First-principles data

When a neutral Pt vacancy (site 3 of 3) in Sr2Pt4AlSi3 (space group P-4m2) (30-atom cell, from the pure elements) is calculated with PET-OMat-S (machine-learned potential), the E_form is 2.62 eV.
We ran DFT (PBEsol) on the (0001) surface of Ti6Bi2N (space group P-3m1) (19.2 Å film) and found that its workfunction is 4.01 eV.
When a neutral Cs vacancy (next to 1 P) in Cs2Sr2PAs (space group P4mm) (24-atom cell) is calculated with HISS, the calculated widest gap in the density of states around E_F is 1.581 eV, the calculated energy gap between occupied and unoccupied states is 0.109 eV, the total spin magnetic moment of the cell is 1 μ_B and the maximum local spin moment is 0.594 μ_B.
We ran r²SCAN+rVV10 on YAlGe (space group I4/mmm) and found that its electronic DOS in a window of about ±0.4 eV centered on the Fermi energy is 0.387 states/eV per atom.
We ran DSH on KIO3 (space group R3) and found that its calculated widest gap in the density of states around E_F is 5.883 eV and its calculated energy gap between occupied and unoccupied states is 5.883 eV. When KIO3 (P1) is measured, the optical gap is 4.02 eV (single crystal, 298 K, optical absorption edge).
We ran DFT (PBEsol) on a Hf substitutional on Zr (next to 4 Al, 4 Pd and 4 Zr) in Zr3Pd2Al (space group P4/mmm) (1 in 12) and found that its substitution energy is 0.12 eV.
When the (100) SrAuZn3 surface (space group I4mm) (4.3 Å film) is calculated with HISS (remark: doubtful), the electronic DOS in a window of about ±0.2 eV centered on the Fermi energy is 0.285 states/eV per atom.
We ran DFT (r2SCAN) on the (11-20) LaCoPoO6 surface (space group P312) (10.4 Å film) and found that its surface energy per unit area is 0.96 J/m2.
When a neutral missing Mo atom (site 3 of 5) in WMo11 (space group Immm) (24-atom cell, Mo-rich) is calculated with PET-OMat-S (machine-learned potential), the E_form is 3.01 eV.
We ran EAM (force field) on Ni4Cu3 (space group I4/mmm) (remark: without LO-TO splitting) and found that its ω_max(Γ) is 276 cm⁻¹.
We ran TASK on the (100) LaYO2Te surface (space group I4mm) (4.0 Å film) and found that its VBM depth below vacuum is 3.73 eV.
When a neutral missing Sn atom (site 2 of 6) in Sn3Ge2 (space group Cm) (30-atom cell, Ge-rich) is calculated with DFT (PBEsol), the E_form is 1.75 eV.
When the (11-20) BaLaTe2 surface (space group R-3m) (9.3 Å film) is calculated with rMS-RPBEl, the electronic DOS in a window of about ±0.2 eV centered on the Fermi energy is 0.515 states/eV per atom.
When CoNi3Ag2Al6 (space group I4mm) is calculated with HISS, the electronic DOS in a window of about ±0.4 eV centered on the Fermi energy is 0.286 states/eV per atom and the energy relative to the composition-weighted average of Co2AgAl3 and Ni2AgAl3 in their P4/mmm forms is 31.55 meV per atom.
When HgZn4Te5 (space group Imm2) is calculated with MACE-MPA-0+D3(BJ) (machine-learned potential) (remark: without LO-TO splitting), the ω_max(Γ) is 187 cm⁻¹.
When the neutral In self-interstitial in In3GaP4 (space group I-42m) (32-atom cell, from the pure elements) is calculated with hybrid DFT (HSE06) (remark: doubtful: it includes the strain energy of another functional's geometry), the E_form is 4.17 eV.
We ran DFT (r2SCAN) on a neutral Hg-on-In antisite in RbHg2InTe4 (space group I222) (32-atom cell) and found that its maximum local spin moment is 0.115 μ_B.
When a neutral missing Zn atom (next to 2 Au, 8 Ni and 2 Zn) in Ni6AuZn5 (space group P2/m) (24-atom cell) is calculated with DFT (r2SCAN), the average outward breathing displacement of the defect's nearest neighbours is -0.029 Å and the largest host-atom relaxation distance is 0.089 Å.
When the (100) CaRu2As2 surface (space group I4/mmm) (4.2 Å film) is calculated with DFT (r2SCAN), the electronic DOS in a window of about ±0.2 eV centered on the Fermi energy is 0.974 states/eV per atom.
When the (100) MnFe3 surface (space group I4/mmm) (3.4 Å film) is calculated with DFT (PBEsol), the spin polarization ratio near the Fermi energy is -39.43 %.
We ran DFT (r2SCAN) on a neutral missing Bi atom in Sc2Zr2BiAs (space group I4mm) (30-atom cell, from the pure elements) and found that its E_form is 3.68 eV.
When the (100) TiNbMo4 surface (space group Cmmm) (8.9 Å film) is calculated with hybrid DFT (HSE06), the calculated bandgap is 0.00 eV.
When the (0001) hexagonal LaBr3 surface (15.6 Å film) is calculated with DFT (r2SCAN), the VBM depth below vacuum is 6.83 eV.
We ran DFT (r2SCAN) on the (001) Rh2Ni surface (space group Pmmn) (15.5 Å film) and found that its workfunction is 4.65 eV.
We ran DFT (PBEsol) on a neutral missing Ni atom (next to 7 Cu, 1 Ni and 4 Pt) in Pt4Ni3Cu9 (space group Amm2) (32-atom cell) and found that its electronic DOS in a window of about ±0.4 eV centered on the Fermi energy is 0.938 states/eV per atom, its total spin magnetic moment of the cell is 0.000 μ_B and its maximum local spin moment is 0.000 μ_B.
We ran hybrid DFT (HSE06) on the (010) Ca2HfPbO6 surface (space group P2_1/c) (8.7 Å film) and found that its nearest-neighbor distance averaged over all atoms is 2.084 Å, its slab thickness between the outermost nuclei is 7.722 Å and its smallest interatomic separation is 1.932 Å.
We ran DFT (r2SCAN) on MnCo4Al3 (space group R-3m) and found that its calculated bandgap is 0.00 eV.
We ran rVV10 on an atomically thin sheet of Nb2Se3 (space group P3m1) (1 layer) and found that its formation enthalpy is -0.67 eV/atom.
When a neutral As vacancy in La8PtAs3Te4 (space group R-3m) (32-atom cell) is calculated with optB88-vdW, the electronic DOS in a window of about ±0.4 eV centered on the Fermi energy is 0.645 states/eV per atom.
We ran SevenNet-l3i5 (machine-learned potential) on a neutral missing Al atom in V6Al2C (space group Immm) (36-atom cell, from the pure elements) (remark: doubtful: it relaxed to a cell whose proportions differ from the given one's by over 8%) and found that its E_form is 3.09 eV.
We ran BEEF-vdW on the (110) Ti2MnFe surface (space group Fm-3m) (8.3 Å film) (remark: doubtful) and found that its net spin moment is 0.45 μB/atom.
We ran HSE06+D3(BJ) on neutral Se on the Sn site (site 2 of 3) in Sn3PtS4Se4 (space group P1) (24-atom cell, from the pure elements) (remark: doubtful: it includes the strain energy of another functional's geometry) and found that its E_form is 2.48 eV.